First-principles data

ErZnAl (P63/mmc), (10-10)-oriented surface, terminated by half a layer of Er, with ZnAl beneath
functional: r2SCAN
work function: 3.26 eV

MgZr3N (Pm-3m), (111)-oriented surface, N-terminated, with MgZr3 beneath
functional: r2SCAN
work function: 4.66 eV

TiMoCu (P4/nmm), (001)-oriented surface, Ti-terminated, with Mo beneath
functional: r2SCAN
work function: 3.39 eV

Ba2Ir3O9 (I23), (100)-oriented surface, terminated by half a layer of Ba, with half a layer of O, half a layer of O, half a layer of Ba and IrO2 beneath
functional: r2SCAN
work function: 3.14 eV

Cu7Ag (Pmmm), (011) surface, ending in Cu over Cu, Cu, Cu and Ag
functional: r2SCAN
work function: 4.40 eV

V2FeGe (Ama2), (011)-oriented surface, Fe-terminated, with V2Ge beneath
functional: r2SCAN
work function: 4.03 eV

TmMnGe (P-62m), (10-10)-oriented surface, Ge-terminated, with Tm beneath
functional: r2SCAN
work function: 3.87 eV

Sc4NiPt2Zn (R-3m), (11-20)-oriented surface, Sc4NiPt2Zn-terminated, with Sc4NiPt2Zn beneath
functional: r2SCAN
work function: 3.65 eV

Y2Pt2In (P4/mbm), (100)-oriented surface, Pt-terminated, with Y beneath
functional: r2SCAN
work function: 3.69 eV

SrCu2Ge2 (I4/mmm), (103)-oriented surface, Cu-terminated, with Ge beneath
functional: r2SCAN
work function: 3.63 eV

Hf8C4N (R-3m), (01-12)-oriented surface, Hf4C2N-terminated, with Hf4C2 beneath
functional: r2SCAN
work function: 3.51 eV

MgMn3Ru3As4 (P-6m2), (10-10) surface, ending in Mg over 2 Ru
functional: r2SCAN
work function: 4.00 eV

Cu2InSeS2 (Cc), (010) surface, ending in CuS over CuS
functional: r2SCAN
work function: 5.73 eV

BaSc2Bi2S (P4/mmm), (100) surface, ending in half a plane of BaScS over ScBi2
functional: r2SCAN+rVV10
work function: 2.57 eV

Sr2LaPt (P4/nmm), (001)-oriented surface, Sr-terminated, with Sr, Sr and Pt beneath
functional: r2SCAN
work function: 2.49 eV

La2RuRh3P4 (P-4m2), (001)-oriented surface, La-terminated, with Rh beneath
functional: r2SCAN
work function: 2.61 eV

BaPt2Ga2 (P21/c), (100)-oriented surface, Ga-terminated, with Pt and Ba beneath
functional: r2SCAN
work function: 4.24 eV

Ca4Ni3C5 (C2/m), (010)-oriented surface, Ca4Ni3C5-terminated, with Ca4Ni3C5 beneath
functional: r2SCAN
work function: 3.42 eV

Ni5Al3 (Cmmm), (110)-oriented surface, Ni-terminated, with Al beneath
functional: r2SCAN
work function: 4.44 eV

LaFeGe3 (I4mm), (100)-oriented surface, LaFeGe3-terminated, with LaFeGe3 beneath
functional: r2SCAN
work function: 3.74 eV

skutterudite CoP3, (100)-oriented surface, P-terminated, with P and Co beneath
functional: r2SCAN
work function: 5.40 eV

Ti3Si (P42/n), (110)-oriented surface, terminated by 2 Ti, with Si beneath
functional: r2SCAN
work function: 3.67 eV

Sc6Rh7Al16 (Fm-3m), (110)-oriented surface, terminated by half a layer of Al, with Sc2Rh3Al8 beneath
functional: r2SCAN
work function: 4.35 eV

ordered TiGe0.5Si0.5 (Amm2), (100)-oriented surface, TiSi-terminated, with TiGe beneath
functional: r2SCAN
work function: 3.96 eV

TbIr4B4 (P42/n), (001) surface, ending in Ir2B2 over Tb
functional: r2SCAN
work function: 4.74 eV

Heusler Au2ZrIn (Fm-3m), (100)-oriented surface, terminated by half a layer of Au, with ZrIn beneath
functional: r2SCAN
work function: 4.51 eV

LiRuO2 (Pnnm), (010)-oriented surface, terminated by half a layer of O, with LiRu beneath
functional: r2SCAN
work function: 6.12 eV

τ7-Fe2Al3Si3, (001)-oriented surface, terminated by 2 Si, with Si beneath
functional: r2SCAN
work function: 4.27 eV

Nb10Si6C (P-31m), (0001)-oriented surface, terminated by 2 Nb, with Nb3Si3 beneath
functional: r2SCAN
work function: 3.10 eV

Ba3Rh2RuO9 (R3m), (01-12) surface, ending in BaO over Rh
functional: r2SCAN
work function: 3.12 eV

SrAg5 (P6/mmm), (10-11)-oriented surface, Ag-terminated, with Ag and Ag beneath
functional: r2SCAN
work function: 4.05 eV

Nd2AlGe6 (C2/m), (11-1)-oriented surface, terminated by 2 Ge, with Al beneath
functional: r2SCAN
work function: 4.32 eV